Computed values

When BaTe$_4$O$_{12}$ in Im$\bar{3}$ is calculated with r²SCAN, the net magnetic moment is 0.00 μB per atom.
We ran r²SCAN on La$_3$O$_3$(BO$_3$) in Cmc2$_1$ and found that its electronic permittivity is 3.90, its lowest optical vibration at Γ is 65 cm⁻¹, its highest vibration at Γ, with the longitudinal shift is 1231 cm⁻¹ and its mean frequency of the polar vibrations is 179 cm⁻¹.
When RaZrO$_3$ in Pm$\bar{3}$m is calculated with r2SCAN+rVV10, the volume is 15.2 Å³ per atom.
We ran r2SCAN+rVV10 on SrTa$_2$Cl$_{12}$ in Pa$\bar{3}$ and found that its calculated band gap is 3.27 eV.
When Cu2IrCl6 in R-3, No. 148 is calculated with optB86b-vdW, the volume is 20.8 Å³ per atom.
When CaGeO$_3$ (calcium metagermanate) in C2/c is calculated with r2SCAN+rVV10, the density is 3.83 g/cm³ and the cohesive energy is 5.51 eV/atom. Experiment gives CaGeO3 (perovskite, Pnma) a density of 5.17 g/cm³.
When YTe$_5$ in P4/nmm is calculated with r2SCAN+rVV10, the spin polarisation of the current, negative for the minority spin is 0.0 %, the root-mean-square Fermi velocity is 12.63 10⁵ m/s, the resistivity times mean free path is 14.2 10⁻¹⁶ Ω m², the resistivity times mean free path, along the best axis is 9.5 10⁻¹⁶ Ω m², the highest plasma frequency of any direction is 8.64 eV and the mean plasma frequency within the layers is 8.64 eV.
We ran r²SCAN on Ca$_2$Nb$_2$O$_7$ (calcium pyroniobate) in Cc and found that its density is 4.41 g/cm³, its energy above competing phases is 39 meV/atom and its cohesive energy is 6.52 eV/atom. As measured, Ca2Nb2O7 (P21) has a density of 4.39 g/cm³.
We ran r²SCAN on HfNb4SnC4 in R3m and found that its volume is 13.3 Å³ per atom.
We ran r2SCAN, static, by perturbation theory on Li$_3$PS$_4$ (lithium thiophosphate) in Pmn2$_1$ and found that its powder's static d is 3.95 pm/V and its static d for like polarisations in the best direction is 5.84 pm/V.
When La$_2$In$_2$Te in P6$_3$/mmc is calculated with a learned potential, which relaxed it where DFT didn't, the volume, as a learned potential alone relaxes it is 31.26 Å³ per atom, the formation energy, as a learned potential alone relaxes it is -1.084 eV per atom and the energy above rivals, as a learned potential alone relaxes it is 7 meV per atom.
We ran r²SCAN on Ca$_2$CoH$_4$ in I4/mmm and found that its net magnetic moment is 0.00 μB per atom.
When KP$_2$N$_3$F$_2$ in P$\bar{3}$1m is calculated with r²SCAN, the volume is 14.5 Å³ per atom.
We ran r²SCAN on ScPdIn in P$\bar{6}$2m and found that its volume is 19.3 Å³ per atom.
When La$_2$AgSeBr$_5$ in Pm is calculated with DD-r2SCANH with spin-orbit coupling, the calculated band gap is 4.19 eV.
When KLiZn(N$_3$)$_4$ in I222 is calculated with r²SCAN, the density is 1.70 g/cm³, the energy above competing phases is 243 meV/atom and the cohesive energy is 3.99 eV/atom.